When solid C4HF10Sb (SMILES FC(F)(F)[C](F)(F)[SbH][C](F)(F)C(F)(F)F) (molecular crystal, space group P21/c, 4 formula units per primitive cell, an ordered model of a disordered crystal) is calculated with rev-vdW-DF2 (remark: this method missed its lab check on differences between like compounds), the Δ_subE_ZPE is -1.5 kJ mol⁻¹.
When solid Na(C10H20O5)(hfac) (C10H20O5 has SMILES C1COCCOCCOCCOCCO1) (molecular crystal, space group P-1, 2 formula units per primitive cell, an ordered model of a disordered crystal) is calculated with rev-vdW-DF2 (remark: this method missed its lab check on differences between like compounds), the Δ_subE_ZPE is -5.3 kJ mol⁻¹.
We ran rev-vdW-DF2 on solid Cu(C5H2F7N2)2 (C5H2F7N2 has SMILES N=C(C(F)=C([NH-])C(F)(F)F)C(F)(F)F) (molecular crystal, space group P42/n, 4 formula units per primitive cell) (remark: this method missed its lab check on differences between like compounds) and found that its Δ_subE_ZPE is -1.8 kJ mol⁻¹.
When solid Fe(C5F5)(C5H5) (C5F5 has SMILES Fc1c(F)c(F)[c-](F)c1F) (molecular crystal, space group P21/m, 2 formula units per primitive cell) is calculated with rev-vdW-DF2 (remark: this method missed its lab check on differences between like compounds), the Δ_subE_ZPE is -2.4 kJ mol⁻¹.
We ran rev-vdW-DF2 on the sublimation 1/2 Al2(NHtBu)2(NMe2)4(s) → AlC8H22N3(g) (molecular crystal, space group P21/c, 2 formula units per primitive cell) (remark: this method missed its lab check on differences between like compounds) and found that its Δ_subE_ZPE is -4.1 kJ mol⁻¹.
We ran rev-vdW-DF2 on solid Sr(C14H23)2(thf) (C14H23 has SMILES CC(C)c1cc(C(C)C)c(C(C)C)[cH-]1) (molecular crystal, space group C2/c, 2 formula units per primitive cell) (remark: this method missed its lab check on differences between like compounds) and found that its Δ_subE_ZPE is -5.8 kJ mol⁻¹.
We ran rev-vdW-DF2 on solid Mn(C7H11)(CO)3 (C7H11 has SMILES C=C(C)[CH-]C(=C)C) (molecular crystal, space group P21/m, 2 formula units per primitive cell) (remark: this method missed its lab check on differences between like compounds) and found that its Δ_subE_ZPE is -3.2 kJ mol⁻¹.
When solid-state Mn(C9H9S)(CO)3 (molecular crystal, space group P21/m, 2 formula units per primitive cell) is calculated with rev-vdW-DF2 (remark: this method missed its lab check on differences between like compounds), the Δ_subE_ZPE is -3.8 kJ mol⁻¹.